Simulation summary

We ran DFT-r2SCAN on In3GaPSb3 (Amm2, orthorhombic) and found that its volume is 31.2 Å3/atom.
We ran DFT-r2SCAN on La2NiSi (R3m, rhombohedral) and found that its density is 6.604 g/cc, its average nearest-neighbor distance is 2.712 Å, its cell parameter a is 4.231 Å and its Si-site bond length averaged over the 3 nearest neighbours is 2.457 Å.
When NbPSe (Immm, orthorhombic) is calculated with DFT-HSE06, the computed Eg is 0.00 eV.
When ScZn2 (P6/mmm, hexagonal) ((0001) plane strained biaxially by -2%) is calculated with DFT-HSE06, the computed Eg is 0.00 eV.
When SnPb5O8 (P-1) is calculated with rVV10, the ΔEf is -1.28 eV per atom.
When CeAu2In (Fm-3m, cubic) is calculated with TASK, the DOS near EF (about ±0.2 eV) is 0.815 states/eV per atom, the average Fermi velocity is 3.914 10⁵ m/s, the DOS spin polarization near EF is 44.75 % and the maximum site-projected spin moment is 0.798 Bohr magnetons.
When ZnAlAsS (R3m, rhombohedral) ((10-10) plane strained biaxially by +2%) is calculated with PET-MAD-S 1.6 (machine-learned potential), the energy difference ΔE with respect to the unstrained lattice is 6.987 meV per atom and the average in-plane stress (tensile positive) is 2.584 GPa.
When SnCSi (P3m1, trigonal) is calculated with DFT-r2SCAN, the ΔEf is 0.69 eV per atom.
We ran GW (G₀W₀@HSE06) on ScInGaN3 (P3m1, trigonal) (at a pressure of 6 GPa) and found that its computed Eg is 3.03 eV.
We ran sX-LDA on HfSnO4 (Cmmm, orthorhombic) (at a pressure of 7.5 GPa) and found that its computed Eg is 4.54 eV.
When CaIr2C2 (Fddd, orthorhombic) is calculated with DFT-r2SCAN, the volume is 14.0 Å3/atom.
When unstrained Ta2O5 (phase not stated) is measured, the refractive index is 2.28 (at 400 nm). When Ta2O5 (Cmmm, orthorhombic) ((100) plane strained biaxially by +2.4%) is calculated with HSE06+BSE, the binding energy Eb of the lowest-energy direct exciton is 0.482 eV, the excitation energy of the lowest-lying bright excitonic state is 3.754 eV and the n at 589 nm including e–h interaction is 2.370.
When TaTiN2 (Pmn21, orthorhombic) is calculated with DFT-PBEsol, the ΔEf is -1.13 eV per atom.
We ran DFT-PBEsol on Ti2CuAl3 (Cmmm, orthorhombic) and found that its ρ(300 K) is 19.7 μΩ·cm.
We ran DFT-HSE06 on Cu2MoBr6 (R-3, rhombohedral) (remark: doubtful) and found that its computed Eg is 0.29 eV.
When TiWInC (P-6m2, hexagonal) is calculated with PBEsol+DMFT, the largest paramagnetic-state d-shell local moment at long times is 0.051 Bohr magnetons, the maximum instantaneous local moment of a d shell is 1.568 Bohr magnetons and the QP mass enhancement is 1.053.